| compound | space group | theory | m* of holes parallel to the (001) plane [m0] | hole eff. mass (c direction) [m0] |
|---|---|---|---|---|
| K3Pm3ThSe8 | R-3m | r2SCAN+rVV10 | 0.71 | 6.8 |